Calculations on a zirconium-for-tantalum substitution (Zr_{Ta}) in rock-salt tantalum carbide with DFT-r2SCAN (remark: not checked against measurements) yield an isotropic principal value of the elastic dipole (positive if it expands the crystal) of 6.8 eV.

Calculations on AlMe3 adsorbed on 4H-SiC(000-1), with one H on each top C atom (molecular adsorbate, areal density 1.02 nm⁻²) with ωB97M-V//r2SCAN+rVV10 (remark: not checked against measurements; counts from the monomer, though the vapour can be largely dimers) yield an adsorption energy (negative if bound) of -0.54 eV.

Calculations on a Hf atom (bonded to 4 F, and to W of the surface) of intact adsorbed HfF4 on pristine W(110) (adsorbed at an areal density of 0.88/nm²) with RPBE ΔSCF on r2SCAN+rVV10 geometries (remark: not checked against measurements; less sure for a transition metal in a compound) yield a core-level Hf 4f7/2 binding-energy shift (relative to Hf bonded to 4 F in gaseous HfF4, after adding the adsorbate-free surface's work function) of -4.54 eV.

Calculations on a free-standing (011) film of 8 cation layers cut from polar orthorhombic (Pca21) HfO2 (polar axis c, with 1 HF taken up on each face per 37 Å² cell) with one-shot HSE06 on r2SCAN+rVV10 orbitals and geometries (remark: not checked against measurements) yield an energy of the crystal that it was cut from relative to the bulk monoclinic (P21/c) phase of 71.9 meV per cation.

With LAK, we obtain for SrGaSn (P6_3/mmc, hexagonal) (geometry optimized at the r²SCAN level) a product ρλ of resistivity and mean free path (constant mean free path, along a) of 105 ×10⁻¹⁶ Ω m², a product ρλ of resistivity and mean free path (constant mean free path, along c) of 49.8 ×10⁻¹⁶ Ω m² and a product ρλ of resistivity and mean free path (constant mean free path, from the conductivity's mean over directions) of 76.8 ×10⁻¹⁶ Ω m².

With PBE0-D3(BJ)//ωB97X-D3(BJ), we obtain for the gas-phase ion-pair formation e⁻ + SiCl2(OEt) → SiCl(OEt)⁺ + Cl⁻ + e⁻ (remark: not checked against measurements) a thermochemical threshold energy at 0 K of 8.16 eV.

With RPBE//rev-vdW-DF2, we obtain for the reaction NbH(Cp)* → NbH* + (Cp)* on Si-terminated NbSi2(10-12) (remark: no saddle, and the path may rise further) an energy of the proposed path's top above the adsorbed reactant of 2.83 eV.

With DFT (LDA), we obtain for perovskite (SrTiO3)_8 containing 4 substitutional Ca at Sr positions (one quasi-random cell, (110) film at -2% biaxial strain, space group Pm, pseudocubic axes a ≤ b, single domain at 0 K and fixed strain) (remark: the same calculation in r2SCAN+rVV10 missed its lab check; the perovskite cell's tilts and polarity may come from its cation order; for one orientation of the dopants; the cell is polar, so this may be a frozen ferroelectric's response; omits the quantum motion that keeps real SrTiO3 non-polar) a permittivity between fields of ±1 MV/cm (normal to the film) of 106, a polarization induced by 1 MV/cm (normal to the film, in the stiffer sense) of 8.31 μC/cm² and an energy density stored at 1 MV/cm (normal to the film, in the stiffer sense) of 3.93 J/cm³.